Calculated properties

| formula | space group | system | functional | computed band gap [eV] |
|---|---|---|---|---|
| GeH2·NH3·H2O | P21, no. 4 | - | HSE06 | 3.78 |
| LiGe2BrCl2 | P-3m1 | start: r²SCAN | GW (G0W0@r2SCAN) | 1.42 |
| Rb3Cu3Sb2 | R-3m, no. 166 | spin polarization neglected | HSE06 | 1.88 |
| CaGe3Te4 | R3m, no. 160 | - | HSE06 | 1.14 |
| Mg2ZnP2 | P3m1, no. 156 | - | HSE06 | 1.65 |
| Li3ScF6 | R-3 | no spin | r²SCAN | 7.69 |
| BiHg2BeF7 | Pc, no. 7 | - | HSE06 | 4.17 |
| Ag2InRhF8 | P-1, no. 2 | - | r2SCAN+rVV10 | 1.58 |